DFT results

compound & symmetry & system & functional & result & lab value \\
\hline
monoclinic HfS₅SeZr & #6 & - & HSE06 & calculated lowest direct bandgap 1.91 eV & - \\
HfTa2B4 & Immm & (112) surface & r2SCAN & WF 4.26 eV & - \\
Cu2SnTeS2 & Cmc21 & - & r2SCAN & net magnetization 0.00 Bohr magnetons per atom & - \\
CaPbTi2O6 & R3 & - & r2SCAN & net magnetization 0.00 Bohr magnetons per atom & - \\
orthorhombic NiO₃Y perovskite & - & (112̄) surface plane & r2SCAN & surface energy σ 1.46 J/m2 & - \\
Y2MnFeO6 & P21/c & - & HSEsol & average volume per atom 10.9 Å³/atom & - \\
orthorhombic Ag₃LiO₂ & #72 & - & r²SCAN, Reuss's bound at 300 K & Reuss bulk modulus KR at 300 K (r2SCAN) 73.0 GPa & - \\
Fe7Ti3O15 & Cc & - & r²SCAN+U & net magnetization 0.00 Bohr magnetons per atom & - \\
alpha-quartz SiO2 & P3221 & - & AFQMC on cohesion (with the RPA's size correction) & AFQMC cohesive energy 6.47 eV per atom; correlation share of E_coh 29 % & cohesive energy 6.41 eV per atom (α-quartz) \\
rhombohedral Al₂B₂BaO₇ & #155 & - & r2SCAN & average volume per atom 14.9 Å³/atom & - \\
cubic Ni₄SnZr & #216 & - & r2SCAN & shear modulus 71 GPa; E 188 GPa & - \\
sillenite-type Bi₁₂GeO₂₀ & - & - & r2SCAN & electronic dielectric permittivity εel (r2SCAN meta-GGA) 5.67 & - \\